Simulation summary

NbFe2B4 (Immm) | DFT-r2SCAN | net magnetic moment μ: 0.00 Bohr magnetons per atom
Ra2Ba4Au3Sb3 (P-3m1) | r2SCAN+rVV10 | net magnetic moment μ: 0.00 Bohr magnetons per atom
AuHgTe2 (R-3m) | DFT-r2SCAN | net magnetic moment μ: 0.00 Bohr magnetons per atom
Ti3AlP4 (R-3m) | r2SCAN+rVV10 | net magnetic moment μ: 0.00 Bohr magnetons per atom
SnTi2O5 (C2/m) | r2SCAN+rVV10 | net magnetic moment μ: 0.00 Bohr magnetons per atom
BiSb (Pnma) | DFT-r2SCAN | net magnetic moment μ: 0.00 Bohr magnetons per atom
CaVO3 (P21) | DFT-r2SCAN (remark: the magnetic order is undecided) | net magnetic moment μ: 0.20 Bohr magnetons per atom
NbGe6 (P2_1/c) | DFT-r2SCAN | net magnetic moment μ: 0.00 Bohr magnetons per atom